DFT results

Within r2SCAN meta-GGA, P2Te3O11 (P2_1/c) is found to have a shortest P–O distance of 1.52 Å and a shortest Te–O distance of 1.84 Å.
Within r2SCAN meta-GGA, Sr2Pt5Ga4 (Fmmm) is found to have a mean atoms-in-molecules (AIM) charge on Sr of 1.45 e, a mean atoms-in-molecules (AIM) charge on Pt of -0.98 e and a mean atoms-in-molecules (AIM) charge on Ga of 0.50 e.
Sc2HoTl3Te6 (C2/m) was studied in r2SCAN+rVV10 (remark: 4f levels left out), where its energy above the ground-state hull equals 4 meV per atom, its density ρ equals 7.07 g/cm3 and its spin-orbit-corrected formation energy per atom equals -1.089 eV atom⁻¹.
Ga2RhMg (Cmcm) was studied in r2SCAN meta-GGA, where its main component V_zz of the EFG tensor at Ga equals -8.03 ×10²¹ V/m², its asymmetry parameter of the electric field gradient at Ga equals 0.00, its Ga quadrupolar coupling constant C_Q (absolute value) equals 33.2 MHz and its highest NQR transition frequency for Ga equals 16.6 MHz.